Simulation summary

Sr2HfTiO6 (I4/m) | SevenNet-l3i5 (machine-learned potential) | energy of formation -3.26 eV/atom
PbSn4Se5 (I4/mmm), (110) surface, 6.0 Å film | DFT (r2SCAN) | surface energy 0.08 J/m2
β-tin nitride (P63/m), (0001) surface, 5.2 Å film | hybrid DFT (HSE06) | theoretical band gap 0.95 eV; vs experimental value: bulk Sn3N4 (γ, spinel, Fd-3m): band gap 1.6 eV (direct, approximate)
Si5C3Ge2 (C2), (100) surface, 15.3 Å film | DFT (PBEsol) (remark: doubtful: the cells may differ in a second way, such as a distortion that only some of them made, so their differences needn't come from the stated change) | ionization energy 4.72 eV
KScBr4 (Cmmm), (010) surface, 5.3 Å film | hybrid DFT (HSE06) | theoretical band gap 4.05 eV
HfSn3O8 (P2/m), Ga_Sn center (site 2 of 2), 1 in 6 | DFT (PBE) | lattice constant a 4.829 Å | lattice constant b 3.208 Å | lattice constant c 9.647 Å | mean distance from the doped site to its 6 nearest neighbours 2.028 Å | change in volume per atom -1.524 %
Mg4ZnO5 (C2/m), (100) surface, 8.6 Å film | DFT (LDA) | ionization energy 4.77 eV
HfTiSi2O8 (I-4m2), neutral Si vacancy (site 1 of 2), 36-atom cell, from the pure elements | DFT (PBEsol) (remark: doubtful) | defect formation energy 14.26 eV
W4Se7Te (P3m1), I substituting for Se (site 2 of 7), 1 in 28 | DFT (LDA) (remark: doubtful: it includes the strain energy of another functional's geometry) | substitution energy 1.65 eV
calcium bromide chloride (CaBrCl) (P2/m), (110) surface, 7.1 Å film | DFT (r2SCAN) | ionization energy 7.32 eV
ferroelectric lithium tantalate (R3c) | DFT (r2SCAN) (remark: doubtful) | mean electron mass 1.03 m_e
rutile magnesium fluoride (P42/mnm), (001) surface, 6.0 Å film | DFT (LDA) | ionization energy 8.52 eV
lutetium oxide (Lu2O3) (P-3m1), (0001) surface, 11.3 Å film | DFT (PBE) | theoretical band gap 3.77 eV; vs experimental value: bulk Lu2O3 (Ia-3): band gap 5.5 eV
CaFe2PAs (I4mm), As_P^{0} center, 25-atom cell, from the pure elements | PET-OMat-S (machine-learned potential) | defect formation energy 0.92 eV
TiWAlC (P-3m1) | MS2 (remark: doubtful: it includes the strain energy of another functional's geometry) | energy of formation -0.36 eV/atom
Ta3Nb3C2N4 (Pm) | PET-OMat-S (machine-learned potential) | energy of formation -0.84 eV/atom
Cu2WP2Cl2, Ta_W center in a sheet, 1 in 4 | hybrid DFT (HSE06) (remark: doubtful) | ionization energy 5.00 eV
Rb8SeS3 (Pm-3m) | PET-MAD-S 1.6+D3(BJ) (machine-learned potential) | transverse speed of sound in a polycrystal 1.561 km/s | elastic Debye temperature 153.5 K
titanium monosilicide (TiSi), (010) film, about 9 Å thick, with C for the outermost Si | DFT (LDA) | density of states within about 0.2 eV of the Fermi level 0.500 states/eV per atom
Ti2CTe2 (I4/mmm), sheet, 3 layers | rev-vdW-DF2 | density of states within about 0.2 eV of the Fermi level 0.807 states/eV per atom
NbV2SnO8 (Immm) | DFT (r2SCAN) | volume 11.0 Å³/atom
Cd2SbAuTe5 (P3m1, #156), neutral Te on the Au site, supercell size: 36 atoms | PBE+D3(BJ) | mean outward shift of the defect site's first shell of neighbours 0.173 Å | largest shift of a host atom 0.198 Å
PdNiSi2 (P21/m), (010) surface, 5.1 Å film | MACE-MPA-0 (machine-learned potential) | surface energy 1.51 J/m2
LaVN2F2 (Imma), (110) surface, 8.0 Å film | PW91 | theoretical smallest direct gap 1.450 eV
Mg2ZnO3 (Immm), (001) surface, 13.6 Å film | DFT (LDA) | electron affinity 3.34 eV
GaAlAs2 (P1) | DFT (PBE) | theoretical widest gap near the Fermi level 0.858 eV | theoretical gap between filled and empty levels 0.858 eV
K8SeS3 (Pm-3m) | PBEsol+D3 (remark: doubtful: it includes the strain energy of another functional's geometry) | energy of formation -1.13 eV/atom
Zr10CuAuSn6 (P-31m) | DFT (PBE) | volume 21.7 Å³/atom
L12 Ni3Fe | DFT (PBEsol) | density of states within about 0.2 eV of the Fermi level 0.757 states/eV per atom | spin polarisation near the Fermi level -58.75 % | largest spin moment on one atom 2.828 μB; vs experimental value: ordered moment 3.1 μB (single crystal, for Fe, 300 K, atomically ordered, neutron scattering)
thallium iodide (TlI) (Fm-3m), (110) surface, 15.1 Å film | DFT (LDA) (remark: doubtful: it includes the strain energy of another functional's geometry) | surface energy 0.21 J/m2
protactinium dicarbide (PaC2) (I4/mmm) | MACE-MPA-0 (machine-learned potential) | volume 13.2 Å³/atom
HfVS4 (P2/m), sheet, 1 layer | DFT (LDA) | net moment 0.14 μB/atom